First-principles data

| crystal | system | functional | remark | result |
|---|---|---|---|---|
| bare Ag(111) surface | ordered monolayer of the thiol C12H26S (R-SH → RS* + ½ H2, R = dodecyl), 4.63 molecules per nm², 1 per cell | BEEF-vdW on rev-vdW-DF2 geometries | not checked against measurements; without the metal adatoms that real thiolates bind | reaction energy per molecule (from the uncoated surface and the gas, negative if favourable) -1.07 eV |
| bare Cu(100) surface | ordered monolayer of the alkyne C20H38 (R-C≡CH → RCC* + ½ H2, R = octadecyl), 5.26 molecules per nm², 2 per cell | rev-vdW-DF2 | not checked against measurements | reaction energy per molecule (from the uncoated surface and the gas, negative if favourable) -2.48 eV; reaction energy per area (from the uncoated surface and the gas, negative if favourable) -13.0 eV/nm²; work function of the uncoated surface 4.83 eV |
| bare Co(0001) | ordered monolayer of the thiol C11H24OS (R-SH → RS* + ½ H2, R = 11-hydroxyundecyl), 5.44 molecules per nm², 2 per cell | rev-vdW-DF2 | not checked against measurements | reaction energy per molecule (from the uncoated surface and the gas, negative if favourable) -2.67 eV; reaction energy per area (from the uncoated surface and the gas, negative if favourable) -14.5 eV/nm²; work function of the uncoated surface 5.23 eV |
| bare Ru(0001) surface | ordered monolayer of the carboxylic acid C12H24O3 (R-COOH → RCOO* + ½ H2, R = 11-hydroxyundecyl), 4.54 molecules per nm², 2 per cell | r2SCAN+rVV10 on rev-vdW-DF2 geometries | not checked against measurements | reaction energy per molecule (from the uncoated surface and the gas, negative if favourable) -2.46 eV; work function of the uncoated surface 5.16 eV |
| α-Al2O3 (surface orientation (0001), no adsorbates) | ordered monolayer of the phosphonic acid C11H25O4P (R-PO(OH)2 → RPO3H* + H*, R = 11-hydroxyundecyl, H* on a surface anion), 3.41 molecules per nm², 2 per cell | optB88-vdW on rev-vdW-DF2 geometries | not checked against measurements; protons moved, so the layer isn't quite the equation's product; includes a rearrangement of the surface | reaction energy per molecule (from the uncoated surface and the gas, negative if favourable) -4.99 eV |
| bare Ta(110) surface | ordered monolayer of the thiol C4H10S (R-SH → RS* + ½ H2, R = butyl), 3.72 molecules per nm², 2 per cell | BEEF-vdW on rev-vdW-DF2 geometries | not checked against measurements | reaction energy per molecule (from the uncoated surface and the gas, negative if favourable) -2.77 eV; work function of the uncoated surface 5.01 eV |
| bare rutile TiO2(110) | ordered monolayer of the phosphonic acid C8H19O3P (R-PO(OH)2 → RPO3H* + H*, R = octyl, H* on a surface anion), 2.61 molecules per nm², 1 per cell | optB88-vdW on rev-vdW-DF2 geometries | not checked against measurements; sensitive to the slab's thickness | reaction energy per molecule (from the uncoated surface and the gas, negative if favourable) -3.55 eV |
| bare Mo(110) surface | ordered monolayer of the carboxylic acid C7H6O2 (R-COOH → RCOO* + ½ H2, R = phenyl), 4.09 molecules per nm², 2 per cell | optB88-vdW on rev-vdW-DF2 geometries | not checked against measurements; a carboxylate has bent over, and binds through its carbon too | reaction energy per molecule (from the uncoated surface and the gas, negative if favourable) -2.73 eV |
| unmodified Cu2O (111) surface | ordered monolayer of the phosphonic acid C11H26NO3P (R-PO(OH)2 → RPO3H* + H*, R = 11-aminoundecyl, H* on a surface anion), 4.84 molecules per nm², 3 per cell | rev-vdW-DF2 | not checked against measurements; a non-stoichiometric surface may be more stable; not every molecule is bonded to the surface; protons moved, so the layer isn't quite the equation's product; includes a rearrangement of the surface | reaction energy per molecule (from the uncoated surface and the gas, negative if favourable) -2.87 eV; reaction energy per area (from the uncoated surface and the gas, negative if favourable) -13.9 eV/nm² |
| bare monoclinic ZrO2(-111) | ordered monolayer of the phosphonic acid C4H11O3P (R-PO(OH)2 → RPO3H* + H*, R = butyl, H* on a surface anion), 2.25 molecules per nm², 1 per cell | r2SCAN+rVV10 on rev-vdW-DF2 geometries | not checked against measurements; protons moved, so the layer isn't quite the equation's product | reaction energy per molecule (from the uncoated surface and the gas, negative if favourable) -4.18 eV |
| adsorbate-free monoclinic WO3(001) surface | ordered monolayer of the carboxylic acid C5H10O2 (R-COOH → RCOO* + H*, R = butyl, H* on a surface anion), 3.69 molecules per nm², 2 per cell | r2SCAN+rVV10 on rev-vdW-DF2 geometries | not checked against measurements; protons moved, so the layer isn't quite the equation's product | reaction energy per molecule (from the uncoated surface and the gas, negative if favourable) -1.59 eV |
| adsorbate-free monoclinic HfO2(-111) surface | ordered monolayer of the phosphonic acid C11H23O3P (R-PO(OH)2 → RPO3H* + H*, R = undec-10-enyl, H* on a surface anion), 2.29 molecules per nm², 1 per cell | r2SCAN+rVV10 on rev-vdW-DF2 geometries | not checked against measurements; protons moved, so the layer isn't quite the equation's product | reaction energy per molecule (from the uncoated surface and the gas, negative if favourable) -4.78 eV |
| bare W(110) surface | ordered monolayer of the carboxylic acid C9H18O2 (R-COOH → RCOO* + ½ H2, R = octyl), 3.54 molecules per nm², 1 per cell | optB88-vdW on rev-vdW-DF2 geometries | not checked against measurements; a carboxylate has bent over, and binds through its carbon too | reaction energy per molecule (from the uncoated surface and the gas, negative if favourable) -3.13 eV |
| 2×1 reconstruction of Si(100) with one H at each end of every dimer | ordered monolayer of the alkyne C10H18 (Si-H* + R-C≡CH → Si-CH=CHR*, R = octyl), 3.38 molecules per nm², 2 per cell | BEEF-vdW on rev-vdW-DF2 geometries | not checked against measurements | reaction energy per molecule (from the uncoated surface and the gas, negative if favourable) -2.37 eV |
| α-cristobalite SiO2(101) with 4.9 single silanols per nm² | ordered monolayer of the aminosilane C8H21NSi (O-H* + R-SiMe2(NMe2) → O-SiMe2R* + HNMe2, R = butyl), 2.45 molecules per nm², 2 per cell | r2SCAN+rVV10 on rev-vdW-DF2 geometries | not checked against measurements | reaction energy per molecule (from the uncoated surface and the gas, negative if favourable) -1.11 eV |
| bare TiN(100) | ordered monolayer of the thiol C8H18S (R-SH → RS* + ½ H2, R = octyl), 3.2 molecules per nm², 2 per cell | r2SCAN+rVV10 on rev-vdW-DF2 geometries | not checked against measurements | reaction energy per molecule (from the uncoated surface and the gas, negative if favourable) -1.86 eV; work function of the uncoated surface 2.79 eV |
| unmodified GaN (10-10) surface | ordered monolayer of the thiol C18H38S (R-SH → RS* + H*, R = octadecyl, H* on a surface anion), 4.06 molecules per nm², 2 per cell | r2SCAN+rVV10 on rev-vdW-DF2 geometries | not checked against measurements | reaction energy per molecule (from the uncoated surface and the gas, negative if favourable) -4.42 eV |
| (0001) surface of β-Si3N4 with OH and NH coverages of 6.0 and 6.0 nm⁻² | ordered monolayer of the silanetriol C8H20O3Si (O-H* + R-Si(OH)3 → O-Si(OH)2R* + H2O, R = octyl), 2 molecules per nm², 1 per cell | rev-vdW-DF2 | not checked against measurements; the silanes aren't cross-linked | reaction energy per molecule (from the uncoated surface and the gas, negative if favourable) -1.19 eV; reaction energy per area (from the uncoated surface and the gas, negative if favourable) -2.4 eV/nm² |